{"compound": "Al0.75Ga0.25As0.75Sb0.25/Al0.25Ga0.75As on AlAs(001)", "method": "HSE06 + spin-orbit coupling", "conduction band step from Al0.75Ga0.25As0.75Sb0.25 to Al0.25Ga0.75As [eV]": -0.0282, "valence band step from Al0.25Ga0.75As to Al0.75Ga0.25As0.75Sb0.25 [eV]": 0.164, "calculated energy gap of Al0.75Ga0.25As0.75Sb0.25 [eV]": 1.46, "calculated energy gap of Al0.25Ga0.75As [eV]": 1.60}
{"compound": "tetragonal TiGa3 (001)/antifluorite K2S (111) contact", "method": "r²SCAN+rVV10 with HSE06 band edges", "remark": "this method failed a lab check: a barrier's change between two metals on one substrate", "n-type SBH [eV]": 1.46, "p-type SBH [eV]": 1.90}
{"compound": "hexagonal La (0001) on rhombohedral LiTaO3 (11-20)", "method": "r²SCAN+rVV10", "remark": "this method failed a lab check: work of separation", "work of separation W_sep [J m⁻²]": 1.87}
{"compound": "face-centered cubic Pt (111) on rhombohedral AgInO2 (01-12)", "method": "r²SCAN+rVV10", "d_min (film–substrate) [Å]": 2.07, "interface dipole potential [eV]": 0.904}
{"compound": "tetragonal K2HgO2 (001) on B1 MgO (100)", "method": "r²SCAN+rVV10", "work of separation W_sep [J m⁻²]": 0.303, "d_min (film–substrate) [Å]": 2.08, "interface dipole potential [eV]": -1.71}
{"compound": "V3GaC2", "space_group": "P6_3/mmc, hexagonal", "method": "r2SCAN", "shear modulus G [GPa]": 152, "Young's modulus (Y) [GPa]": 370}
{"compound": "CaSnF4", "space_group": "P4/mmm", "method": "G0W0 with spin-orbit coupling", "calculated bandgap [eV]": 5.8}
{"compound": "orthorhombic Bi2TeO5 (100) on hexagonal WSe2 (0001)", "method": "r²SCAN+rVV10", "work of separation W_sep [J m⁻²]": 0.329, "d_min (film–substrate) [Å]": 3.30, "interface dipole potential [eV]": -0.0138}
{"compound": "I4/mmm Ba4As2O(101) on C2/c ZnSiO3(100), fit 2", "method": "r²SCAN+rVV10 with HSE06 band edges", "valence band step from ZnSiO3 to Ba4As2O [eV]": 4.12, "conduction band step from ZnSiO3 to Ba4As2O [eV]": -0.302}
{"compound": "monolayer PtSSe stacked on monolayer GaS", "method": "HSE06 with r²SCAN's spin-orbit shift", "calculated energy gap of GaS [eV]": 3.30, "calculated energy gap of PtSSe [eV]": 2.11}
{"compound": "P-4m2 AlInP2(112) [zincblende (110)] on P63/mmc MoSe2(0001)", "method": "r²SCAN+rVV10", "work of separation W_sep [J m⁻²]": 0.272, "d_min (film–substrate) [Å]": 3.37, "interface dipole potential [eV]": 0.0679}
{"compound": "Pt(Ir) alloy at 700 K", "method": "r2SCAN", "segregation energy at the most favourable site [eV]": -0.129, "misfit volume ΔV [Å^3]": -1.12}
{"compound": "tetragonal TiAl (110)/rhombohedral NaInS2 (10-14) contact", "method": "r²SCAN+rVV10 with HSE06 band edges", "remark": "this method failed a lab check: a barrier's change between two metals on one substrate", "n-type SBH [eV]": 0.170, "p-type SBH [eV]": 2.63}
{"compound": "Pmmn Cu3Ge(100) on P42/mnm TiO2(101)", "method": "r²SCAN+rVV10", "remark": "this method failed a lab check: work of separation", "work of separation W_sep [J m⁻²]": 1.23}
{"compound": "monolayer WSSe stacked on monolayer PtSe2", "method": "r²SCAN+rVV10", "areal binding energy [meV/Å²]": 16.2, "interface spacing [Å]": 3.52, "interface dipole energy [eV]": -0.104}
{"compound": "tetragonal MgF2 (110) on cubic InSb (110)", "method": "r²SCAN+rVV10", "work of separation W_sep [J m⁻²]": 0.562, "d_min (film–substrate) [Å]": 2.39, "interface dipole potential [eV]": 0.332}
{"compound": "tetragonal ZnGa2Te4 (100) on cubic CdS (100)", "method": "r²SCAN+rVV10", "work of separation W_sep [J m⁻²]": 1.50, "d_min (film–substrate) [Å]": 2.25, "interface dipole potential [eV]": -0.791}
{"compound": "monolayer MoTe2 stacked on monolayer ZrSeS", "method": "HSE06 with r²SCAN's spin-orbit shift", "calculated energy gap of ZrSeS [eV]": 1.38, "calculated energy gap of MoTe2 [eV]": 1.37}
{"compound": "Pt (001)/LaOBr (001) interface", "method": "r²SCAN+rVV10", "remark": "this method failed a lab check: a work of adhesion's change between two substrates", "work of separation W_sep [J m⁻²]": 0.600, "adhesion work (no more than twice the surface energy of the metal) [J m⁻²]": 0.598, "angle of contact [deg]": 140}
{"compound": "1L-WSi2N4 supported on Au (100)", "method": "r²SCAN+rVV10 with HSE06 band edges", "remark": "this method failed a lab check: a barrier's change between two contacts, against spectra", "n-type SBH [eV]": 1.50, "p-type SBH [eV]": 1.20}
{"compound": "orthorhombic AgCuS (110) on tetragonal CuInSe2 (110), coincidence cell 2", "method": "r²SCAN+rVV10", "work of separation W_sep [J m⁻²]": 0.435, "d_min (film–substrate) [Å]": 2.45, "interface dipole potential [eV]": 0.388}
{"compound": "cubic InP (110) on high-temperature BaSiO3 (001)", "method": "r²SCAN+rVV10", "work of separation W_sep [J m⁻²]": 0.466, "d_min (film–substrate) [Å]": 2.19, "interface dipole potential [eV]": 1.51}
{"compound": "cubic Nb3Ge (110)/polar orthorhombic ZrO2 (110) contact, coincidence cell 2", "method": "r²SCAN+rVV10 with HSE06 band edges", "remark": "this method failed a lab check: a barrier's change between two metals on one substrate", "n-type SBH [eV]": 1.22, "p-type SBH [eV]": 4.28}
{"compound": "Zn4SeS3", "space_group": "R3m", "method": "r²SCAN, without spin-orbit coupling, averaged at 300 K, over all directions", "mean hole effective mass m_h* [m_0]": 0.90}
{"compound": "bilayer MgB2Se6", "method": "r²SCAN+rVV10", "remark": "this method failed a lab check: work of separation", "ideal work of separation [J m⁻²]": 0.261}
{"compound": "3C-Ag (100) on cubic antiperovskite Na3OCl (100)", "method": "r²SCAN+rVV10", "d_min (film–substrate) [Å]": 2.30, "interface dipole potential [eV]": 1.36}
{"compound": "P63mc AlN(10-10) on P-3m1 Sm2O2S(01-11)", "method": "r²SCAN+rVV10 with HSE06 band edges", "remark": "4f levels left out", "valence band step from Sm2O2S to AlN [eV]": -0.142, "conduction band step from Sm2O2S to AlN [eV]": 1.57}
{"compound": "R-3m Ba3V2O8(0001) on Fd-3m MgAl2O4(111)", "method": "r²SCAN+rVV10 with HSE06 band edges", "valence band step from MgAl2O4 to Ba3V2O8 [eV]": -1.18, "conduction band step from MgAl2O4 to Ba3V2O8 [eV]": -3.11}
{"compound": "rhombohedral RbLaO2 (10-14) on cubic AgCl (100)", "method": "r²SCAN+rVV10", "work of separation W_sep [J m⁻²]": 0.861, "d_min (film–substrate) [Å]": 2.24, "interface dipole potential [eV]": -2.24}
{"compound": "rhombohedral Ni3C (01-12) on tetragonal TeO2 (101)", "method": "r²SCAN+rVV10", "d_min (film–substrate) [Å]": 1.86, "interface dipole potential [eV]": -0.433}
{"compound": "hexagonal Ho (0001)/bixbyite Dy2O3 (110) contact, coincidence cell 2", "method": "r²SCAN+rVV10 with HSE06 band edges", "remark": "this method failed a lab check: a barrier's change between two metals on one substrate; 4f levels left out", "n-type SBH [eV]": 0.776, "p-type SBH [eV]": 4.72}
{"compound": "cubic LiCl (100)/rhombohedral B6P (10-11) heterojunction", "method": "r²SCAN+rVV10 with HSE06 band edges", "valence band step from B6P to LiCl [eV]": -3.76, "conduction band step from B6P to LiCl [eV]": 0.932}